DFT results

β-molybdenum diboride (space group R-3m, #166), Al_Mo defect, 1-in-8 replacement | r2SCAN | mean density of states in a window of roughly ±0.4 eV centred on E_F 0.221 states/eV per atom
AlMo2Nb2C3 (space group P6_3/mmc, #194) | WC | mean density of states in a window of roughly ±0.4 eV centred on E_F 0.473 states/eV per atom
PbRu2TiO6 (space group R3), Bi substituting for Pb, 1 in 4 | HSE06 | mean density of states in a window of roughly ±0.4 eV centred on E_F 0.037 states/eV per atom | spin polarisation near the Fermi level -97.13 % | net spin magnetisation per cell 7 μB | maximum atom-resolved spin moment 0.710 μB
Al3Pt3PdLa (space group P2/m, #10) | WC | mean density of states in a window of roughly ±0.4 eV centred on E_F 0.382 states/eV per atom
beta-zirconium monosilicide (space group Cmcm, #63) | r2SCAN | mean density of states in a window of roughly ±0.4 eV centred on E_F 0.319 states/eV per atom
Pd4Hf3Mg (space group P4/mmm, #123), N_i⁰ defect, supercell size: 32 atoms | r2SCAN+rVV10 | mean density of states in a window of roughly ±0.4 eV centred on E_F 0.672 states/eV per atom
La2Ag3CuAl4 (space group P-4m2) | MS-B86bl | mean density of states in a window of roughly ±0.4 eV centred on E_F 0.626 states/eV per atom
Cu3Ni13 (space group Amm2, #38), Co_Ni defect (site 2 of 7), 1-in-26 replacement | LDA | mean density of states in a window of roughly ±0.4 eV centred on E_F 1.471 states/eV per atom | spin polarisation near the Fermi level -53.72 % | net spin magnetisation per cell 14.93 μB | maximum atom-resolved spin moment 1.681 μB
A15 Nb3Al (space group Pm-3n), Au substituting for Al, 1 in 8 | r2SCAN+SOC | mean density of states in a window of roughly ±0.4 eV centred on E_F 1.125 states/eV per atom
Fe4ZrSi2 (space group P4_2/mnm, #136) | LDA | mean density of states in a window of roughly ±0.4 eV centred on E_F 0.993 states/eV per atom | spin polarisation near the Fermi level -2.85 % | maximum atom-resolved spin moment 0.757 μB
LaPt4Ag (space group F-43m), Cd substituting for Ag, 1 in 4 | r2SCAN+D3(BJ)-ATM+SOC | mean density of states in a window of roughly ±0.4 eV centred on E_F 0.544 states/eV per atom
Al4Np (space group C2/c, #15) | LDA (remark: not the ground state) | mean density of states in a window of roughly ±0.4 eV centred on E_F 1.520 states/eV per atom | spin polarisation near the Fermi level 67.23 % | maximum atom-resolved spin moment 3.410 μB
MgCaSr10Ba12 (space group C2/m, #12) | r2SCAN | mean density of states in a window of roughly ±0.4 eV centred on E_F 1.490 states/eV per atom
Al5CoNb (space group P4/mmm, #123) | HSE06 | mean density of states in a window of roughly ±0.4 eV centred on E_F 0.383 states/eV per atom
Fe4TaSc (space group F-43m, #216), Zr_Ta defect, 1-in-4 replacement | r2SCAN | mean density of states in a window of roughly ±0.4 eV centred on E_F 0.515 states/eV per atom | spin polarisation near the Fermi level 5.71 % | net spin magnetisation per cell 28.8 μB | maximum atom-resolved spin moment 2.459 μB
NbWMoSe6 (space group Cm) | HSE12s | mean density of states in a window of roughly ±0.4 eV centred on E_F 0.283 states/eV per atom
Ca2Ru3CoB4 (space group P-4m2), C substituting for B (next to 4 Ru), 1 in 16 | BEEF-vdW | mean density of states in a window of roughly ±0.4 eV centred on E_F 0.449 states/eV per atom
Sn2Ti3Zr3Si (space group P-62m, #189), Sb_Sn defect, dopant: Sb, 25% | vdW-DF3-opt1 | mean density of states in a window of roughly ±0.4 eV centred on E_F 0.591 states/eV per atom
In2ZnPt9 (space group P4/mmm, #123), Cd_In defect, 1-in-4 replacement | MS1 | mean density of states in a window of roughly ±0.4 eV centred on E_F 0.708 states/eV per atom
RhY2Si3 (space group P6_3/mmc, #194), Ca_Y defect (next to 12 Si), 1-in-8 replacement | r2SCAN+D3(BJ)-ATM | mean density of states in a window of roughly ±0.4 eV centred on E_F 0.303 states/eV per atom
β1-AlCu3 (space group Fm-3m, #225), Ru_Al defect, 1-in-8 replacement | HSE06 | mean density of states in a window of roughly ±0.4 eV centred on E_F 0.260 states/eV per atom
CuPt6Sb (space group P4/mmm, #123), Co_Pt defect (next to 4 Cu and 8 Pt), 1-in-24 replacement | SOGGA | mean density of states in a window of roughly ±0.4 eV centred on E_F 0.764 states/eV per atom | spin polarisation near the Fermi level -10.62 % | maximum atom-resolved spin moment 2.015 μB
GaCu2AgS4 (space group I-42m, #121), Cl_S defect, 1-in-16 replacement | r2SCAN+D3(BJ)-ATM | mean density of states in a window of roughly ±0.4 eV centred on E_F 0.589 states/eV per atom
Sn3Rh2RuMg3 (space group P-62m, #189) | r2SCAN+SOC | mean density of states in a window of roughly ±0.4 eV centred on E_F 0.450 states/eV per atom
W2Ta6Ca6N15Cl (space group R3m, #160) | HSE06 | mean density of states in a window of roughly ±0.4 eV centred on E_F 0.316 states/eV per atom
GeSiCSn (space group Cm) | LDA | mean density of states in a window of roughly ±0.4 eV centred on E_F 0.064 states/eV per atom
Pt6VTa (space group P4/mmm, #123), Ta_Pt⁰ defect (next to 8 Pt and 4 V), supercell size: 32 atoms | PBEsol | mean density of states in a window of roughly ±0.4 eV centred on E_F 0.898 states/eV per atom | spin polarisation near the Fermi level 44.39 % | net spin magnetisation per cell 6.992 μB | maximum atom-resolved spin moment 1.520 μB
ZnNiIrNb (space group I-4m2, #119), Pt_Ni defect, 1-in-8 replacement | PBEsol (remark: doubtful: the average over energy may be far from the value at the Fermi level itself, and can even change the other way) | mean density of states in a window of roughly ±0.4 eV centred on E_F 0.573 states/eV per atom
NiRh3La2 (space group R-3m, #166), Co_Rh defect, 1-in-12 replacement | optB88-vdW | mean density of states in a window of roughly ±0.4 eV centred on E_F 0.710 states/eV per atom
Ni2PdWGe2 (space group P4mm, #99), B_i⁰ defect, supercell size: 24 atoms | optB86b-vdW | mean density of states in a window of roughly ±0.4 eV centred on E_F 0.645 states/eV per atom
BiPd9Hf2 (space group P4/mmm, #123), Hf_Pd⁰ defect (site 2 of 4), supercell size: 24 atoms | r2SCAN | mean density of states in a window of roughly ±0.4 eV centred on E_F 0.598 states/eV per atom
YVOSe2 (space group C2/m), Ca substituting for Y, 1 in 6 | PBEsol | mean density of states in a window of roughly ±0.4 eV centred on E_F 0.577 states/eV per atom | spin polarisation near the Fermi level 91.31 % | net spin magnetisation per cell 11.11 μB | maximum atom-resolved spin moment 1.758 μB